At the transition-state theory on optB88-vdW//r2SCAN+rVV10 level, the reaction MoO2Cl2 → MoO2Cl* + Cl* at a full inhibitor layer of (dimethylamino)trimethylsilane (bound by SiMe3(NMe2) → SiC5H14N* + ½ H2; 2.2 per nm²), less one molecule per cell, on pristine Ru(10-10) (0.92 nm² periodic slab, gas held at 10 Pa) (remark: not checked against measurements; its electronic state is in doubt; r2SCAN+rVV10's magnetism here may be an artefact; with estimated vibrations) shows a log10 of the reverse rate constant in s⁻¹ (400 °C) of 9.7 and a log10 of the forward rate per site in s⁻¹, ignoring the reverse reaction (400 °C) of 4.2.

According to r2SCAN+rVV10, the reaction O-H* + MoO2Cl2 → O-MoOCl2(OH)* on Si₀.₅Ge₀.₅(100) terminated with OH on the Si atom and H on the Ge atom of every dimer, on alternate sides of the row (A = 1.22 nm² per cell) (remark: this method missed its lab check on barriers; one random arrangement of the alloy) has a transition-state energy (relative to the separated reactants) of 0.04 eV.

At the transition-state theory on HSE06-D3(BJ)//r2SCAN+rVV10 level, the reaction [C8H19O3P]* + Mo(CO)6 → [C8H19O3P]Mo(CO)5* + CO at a full inhibitor layer of octylphosphonic acid (bound by OctPO3H2 → OctPO3H2*; 4.5 per nm²) on amorphous Al₂O₃ surface bearing 7.2 OH groups per nm² (1.11 nm² periodic slab, gas held at 10 Pa) (remark: not checked against measurements; from a constrained structure, not a true saddle; one patch of a glass that a learned potential made; the reference layer relaxed to a lower form; the slab has a lower form; with estimated vibrations) shows a Arrhenius activation energy of the reaction from the adsorbed state (250 °C) of 5.63 eV, a log10 of the rate constant of the reaction from the adsorbed state in s⁻¹ (250 °C) of -41.9 and a log10 of the reaction probability per collision (250 °C) of -54.3.

According to transition-state theory on optB88-vdW//r2SCAN+rVV10, the reaction Ru(EtCp)2 → Ru(EtCp)* + EtCp* (Ru(EtCp)2 = bis(ethylcyclopentadienyl)ruthenium) on hydroxylated (0001) surface of hexagonal La₂O₃ with 10.0 OH groups per nm² (1.20 nm² periodic slab, gas held at 10 Pa) (remark: r2SCAN+rVV10 missed its lab check on sticking probabilities; crowded by its periodic images; the product can fall back, so it assumes a further step that takes 1 s; the saddle covers only part of the step; the slab has a lower form; the surface has many forms, and lower ones may exist; with estimated vibrations) has a log10 of the net rate per site in s⁻¹, ignoring competing reactions (150 °C) of -26.2, a log10 of the net rate per site in s⁻¹, ignoring competing reactions (250 °C) of -24.0, a log10 of the net rate per site in s⁻¹, ignoring competing reactions (350 °C) of -22.4 and a log10 of the net rate per site in s⁻¹, ignoring competing reactions (450 °C) of -21.4.

According to optB88-vdW//r2SCAN+rVV10, the reaction [C4H7O]* + Mo(CO)6 → [C4H7O]Mo(CO)5* + CO at a full inhibitor layer of butanal (bound by butanal → C4H7O* + ½ H2; 5.6 per nm²) on bare TiN(100) (1.78 nm² cell) (remark: not checked against measurements) has a reaction energy (from the separated reactants to the adsorbed products) of 1.65 eV.

According to transition-state theory on HSE06-D3(BJ)//r2SCAN+rVV10, the reaction Co(C5H5)* + H2 → CoH(C5H5)* + H* (with that H on an atom that held the fragment) on amorphous Si3N4 with 4.3 NH2 and 4.3 NH per nm², carrying the product of N-H* + CoCp2 → N-Co(C5H5)* + CpH (1.16 nm² periodic slab, gas held at 10 Pa) (remark: not checked against measurements; its edge-sharing tetrahedra may be unusually reactive; one patch of a glass that a learned potential made; the precursor's own reaction is doubtful; the reference surface relaxed to a lower form; the slab has a lower form) has a log10 of the reverse rate constant in s⁻¹ (250 °C) of 4.0.

At the ωB97M-V//r2SCAN+rVV10 level, the reaction Si-H* + HfCp(NMe2)3 → Si-Hf(C5H5)(NMe2)2* + HNMe2 (HfCp(NMe2)3 = (cyclopentadienyl)tris(dimethylamido)hafnium) on 4H-SiC(0001), with one H on each top Si atom (0.98 nm² cell) (remark: not checked against measurements; on the hexagonally stacked one of this polytype's two terraces) shows a reaction energy (from the separated reactants to the separated products) of 0.64 eV.

At the transition-state theory on r2SCAN+rVV10 level, AsH3 adsorbed on H-passivated Ge(100)-2×1 with each dimer atom bonded to one H (1.28 nm² periodic slab, gas held at 10 Pa) (remark: not checked against measurements) shows a log10 of the equilibrium fractional coverage by the intact molecule, ignoring reactions (250 °C) of -8.9.

According to transition-state theory on optB88-vdW//r2SCAN+rVV10, the reaction Ru(EtCp)2 → Ru(EtCp)* + EtCp* (Ru(EtCp)2 = bis(ethylcyclopentadienyl)ruthenium) on uncovered cubic TaN(100) in a distorted form (1.54 nm² periodic slab, gas held at 10 Pa) (remark: r2SCAN+rVV10 missed its lab check on sticking probabilities; a higher saddle may lie on the way; a structure isn't fully relaxed; its electronic state is in doubt; the ideal slab's distortion is peculiar to this cell; the saddle may be that of another motion) has a log10 of the net rate per site in s⁻¹, ignoring competing reactions (150 °C) of 1.4, a log10 of the net rate per site in s⁻¹, ignoring competing reactions (250 °C) of 0.9, a log10 of the net rate per site in s⁻¹, ignoring competing reactions (350 °C) of 0.6 and a log10 of the net rate per site in s⁻¹, ignoring competing reactions (450 °C) of 0.4.

At the r2SCAN+rVV10 level, MoO2Cl2 adsorbed on a full inhibitor layer of ethanol (bound by EtOH + OH* → C2H5O* + H2O; 3.4 per nm²) on amorphous MoO₃, OH coverage 4.1 nm⁻² (native MoOx model) (A = 1.46 nm² per cell) (remark: one patch of a glass that a learned potential made) shows a shortest distance from the molecule's Mo to the surface's O of 2.34 Å, a height of the precursor's Mo above the undisturbed layer's top heavy atom of -0.6 Å and a net Bader charge of the adsorbed molecule of -0.03 e.

At the r2SCAN+rVV10 level, the reaction RuH(chd)(CO)2* + H2 → RuH2(CO)2(chd·H)* on Si(100)-(2×1), with one H on each dimer atom, carrying the product of Ru(chd)(CO)3 → Ru(chd)(CO)2* + CO (A = 1.18 nm² per cell) (remark: other bonds change too) shows a length of the new H-C bond in the product of 1.19 Å and a length of the new Ru-H bond in the product of 1.66 Å.

According to transition-state theory on rev-vdW-DF2//r2SCAN+rVV10, the reaction MoO2Cl2 → MoO2Cl2* (between the inhibitors) at a full inhibitor layer of ethanol (bound by EtOH → C2H5O* + ½ H2; 6.7 per nm²), less one molecule per cell, on pristine W(110) (1.48 nm² periodic slab, gas held at 10 Pa) (remark: not checked against measurements; from a constrained structure, not a true saddle; other bonds change too; the adsorbed precursor is ionized, so this holds only at about one per cell; the inhibitors move aside, over an unknown barrier; the reference layer relaxed to a lower form; the top may be a constrained point on the way into the layer; with estimated vibrations) has a log10 of the net rate per site in s⁻¹, ignoring competing reactions (250 °C) of -0.5, a log10 of the net rate per site in s⁻¹, ignoring competing reactions (400 °C) of -0.5 and a log10 of the net rate per site in s⁻¹, ignoring competing reactions (550 °C) of -0.5.

At the transition-state theory on rev-vdW-DF2//r2SCAN+rVV10 level, the reaction [C4H9S]* + TiBr4 → Br* + [C4H9S]TiBr3 at a full inhibitor layer of butanethiol (bound by BuSH → C4H9S* + ½ H2; 6.1 per nm²), less one molecule per cell, on pristine Cu(111) (1.48 nm² periodic slab, gas held at 10 Pa) (remark: not checked against measurements; from a constrained structure, not a true saddle; the top may be a constrained point on the way into the layer; with estimated vibrations) shows a log10 of the net rate per site in s⁻¹, ignoring competing reactions (250 °C) of -7.5, a log10 of the net rate per site in s⁻¹, ignoring competing reactions (400 °C) of -5.8 and a log10 of the net rate per site in s⁻¹, ignoring competing reactions (550 °C) of -4.7.

According to transition-state theory on rev-vdW-DF2//r2SCAN+rVV10, H2 adsorbed on AlN(0001), with NH2 on three in four of the top Al atoms and NH3 on the rest, carrying the product of N-H* + Ru(EtCp)(NC4H4) → N-Ru(EtCp)* + pyrrole (A = 1.00 nm² per cell) (remark: not checked against measurements; the polar slab has an unscreened field; the precursor's own reaction is doubtful) has a log10 of the rate constant of molecular desorption in s⁻¹ (150 °C) of 12.6, a log10 of the rate constant of molecular desorption in s⁻¹ (250 °C) of 12.6, a log10 of the rate constant of molecular desorption in s⁻¹ (350 °C) of 12.6 and a log10 of the rate constant of molecular desorption in s⁻¹ (450 °C) of 12.6.

At the transition-state theory on optB88-vdW//r2SCAN+rVV10 level, the reaction CoCp(CO)2 → Co(CO)2* + C5H5* (CoCp(CO)2 = dicarbonyl(cyclopentadienyl)cobalt) at a full inhibitor layer of aniline (bound by aniline → C6H6N* + ½ H2; 2.0 per nm²), less one molecule per cell, on pristine Co(0001) (1.47 nm² periodic slab, gas held at 10 Pa) (remark: not checked against measurements; from a constrained structure, not a true saddle; other bonds change too; the product can fall back, so it assumes a further step that takes 1 s; with estimated vibrations) shows a log10 of the net rate per site in s⁻¹, ignoring competing reactions (150 °C) of -10.2, a log10 of the net rate per site in s⁻¹, ignoring competing reactions (250 °C) of -8.2 and a log10 of the net rate per site in s⁻¹, ignoring competing reactions (350 °C) of -6.8.

According to r2SCAN+rVV10, trimethylgallium adsorbed on a full inhibitor layer of (dimethylamino)trimethylsilane (bound by SiMe3(NMe2) + H* → SiC3H9* + C2H7N; 2.8 per nm²) on amorphous SiO₂ surface bearing 4.1 OH groups per nm² (A = 1.45 nm² per cell) (remark: one patch of a glass that a learned potential made; the slab has a lower form) has a shortest distance from the molecule's Ga to the surface's O of 3.23 Å, a height of the precursor's Ga above the undisturbed layer's top heavy atom of -0.5 Å and a net Bader charge of the adsorbed molecule of 0.01 e.

At the transition-state theory on HSE06-D3(BJ)//r2SCAN+rVV10 level, the reaction [C2H5O]* + Hf(NEtMe)4 → NEtMe* + [C2H5O]Hf(NEtMe)3 (Hf(NEtMe)4 = tetrakis(ethylmethylamido)hafnium) at a full inhibitor layer of ethanol (bound by EtOH + OH* → C2H5O* + H2O; 5.9 per nm²), less one molecule per cell, on amorphous HfO2 with 6.7 OH per nm² (1.19 nm² cell, gas at 10 Pa) (remark: not checked against measurements; crowded by its periodic images; from a constrained structure, not a true saddle; one patch of a glass that a learned potential made; with estimated vibrations) shows a Arrhenius activation energy of the reaction from the adsorbed state (250 °C) of 2.19 eV and a log10 of the rate constant of the reaction from the adsorbed state in s⁻¹ (250 °C) of -9.1.

At the optB88-vdW//r2SCAN+rVV10 level, the reaction C3H9Si* → CH3* + C2H6Si* at a full inhibitor layer of (dimethylamino)trimethylsilane (bound by SiMe3(NMe2) → SiC3H9* + C2H6N*; 1.3 per nm²) on clean C54-TiSi₂(001) (A = 1.57 nm² per cell) (remark: r2SCAN+rVV10 missed its lab check on layers' densities and losses; the products may lie far above their lowest places; the slab has a lower form) shows a reaction energy (to the adsorbed products) of 0.56 eV.

At the transition-state theory on optB88-vdW//r2SCAN+rVV10 level, the reaction Mo(CO)6 → Mo(CO)5* + CO* at a full inhibitor layer of iodoethane (bound by EtI → C2H5* + I*; 2.6 per nm²), less one molecule per cell, on pristine Mo(110) (1.54 nm² periodic slab, gas held at 10 Pa) (remark: not checked against measurements; from a constrained structure, not a true saddle; other bonds change too; the inhibitors move aside, over an unknown barrier; the rate leaves out the wait in a deeper state, so may be far too fast; the top is only an upper limit; the top may be a constrained point on the way into the layer; with estimated vibrations) shows a log10 of the net rate per site in s⁻¹, ignoring competing reactions (150 °C) of 4.2, a log10 of the net rate per site in s⁻¹, ignoring competing reactions (250 °C) of 4.2 and a log10 of the net rate per site in s⁻¹, ignoring competing reactions (350 °C) of 4.1.

At the transition-state theory on optB88-vdW//r2SCAN+rVV10 (no better than guessing on published processes) level, the initial uptake of bis(acetylacetonato)dicarbonylruthenium with no inhibitor on bare Ru(0001) vs. hydroxylated monoclinic ZrO₂(-111) (4.5 bridging OH nm⁻²) (10 Pa precursor partial pressure) (remark: r2SCAN+rVV10 missed its lab check on sticking probabilities; first steps on ideal surfaces, not a film's selectivity; the limits are for a further step that takes 1 s or no time; this approach missed its lab check on selectivity; uptake on Ru(0001) may be too high; uptake on ZrO2 may be too high) shows a lower limit of log10 of the uptake rate on Ru(0001) over that on ZrO2 (250 °C) of 0.0, a lower limit of log10 of the uptake rate on Ru(0001) over that on ZrO2 (350 °C) of 2.3, a upper limit of log10 of the uptake rate on Ru(0001) over that on ZrO2 (250 °C) of 1.9 and a upper limit of log10 of the uptake rate on Ru(0001) over that on ZrO2 (350 °C) of 4.9.

At the transition-state theory on optB88-vdW//r2SCAN+rVV10 level, the reaction MoCl5 → MoCl4* + Cl* at a full inhibitor layer of acetylacetone (enol) (bound by Hacac + OH* → C5H7O2* + H2O; 2.5 per nm²), less one molecule per cell, on disordered RuO₂ adlayer on Ru(0001) with surface OH coverage of 3.8 per nm² (model of native RuOx on Ru) (1.57 nm² periodic slab, gas held at 10 Pa) (remark: not checked against measurements; a structure isn't fully relaxed; its electronic state is in doubt; one patch of a glass that a learned potential made; with estimated vibrations) shows a log10 of the reverse rate constant in s⁻¹ (400 °C) of 5.5.

At the transition-state theory on rev-vdW-DF2//r2SCAN+rVV10 level, the reaction Mo(cht)(CO)3 → C10H7MoO3* + H* (by C-H scission; Mo(cht)(CO)3 = tricarbonyl(cycloheptatriene)molybdenum) on amorphous WO3 with 4.1 OH per nm² (a model of tungsten's native oxide) (1.46 nm² cell, gas at 10 Pa) (remark: this method missed its lab check on sticking probabilities; a higher saddle may lie on the way; an unconfirmed saddle; an upper limit; one patch of a glass that a learned potential made; with estimated vibrations) shows a log10 of the rate constant of the reaction from the adsorbed state in s⁻¹ (250 °C) of -6.6.

At the rev-vdW-DF2//r2SCAN+rVV10 level, the reaction [C4H7O]* + MoCl5 → Cl* + [C4H7O]MoCl4* at a full inhibitor layer of butanal (bound by butanal → C4H7O* + ½ H2; 5.4 per nm²) on bare Pt(111) (1.67 nm² cell) (remark: not checked against measurements; the reference layer relaxed to a lower form) shows a reaction energy (from the separated reactants to the adsorbed products) of 1.09 eV.

According to transition-state theory on rev-vdW-DF2//r2SCAN+rVV10, the reaction MoCl5 → MoCl4* + Cl* (with one of the surface's O pulled off it and onto the Mo in the product's settled form) on amorphous Ta₂O₅ surface bearing 4.7 OH groups per nm² (1.27 nm² periodic slab, gas held at 10 Pa) (remark: this method missed its lab check on sticking probabilities; a higher saddle may lie on the way; an upper limit; includes a surface proton's move; no saddle was found; one patch of a glass that a learned potential made; other bonds change too; the slab has a lower form) has a log10 of the net rate per site in s⁻¹, ignoring competing reactions (450 °C) of 3.4.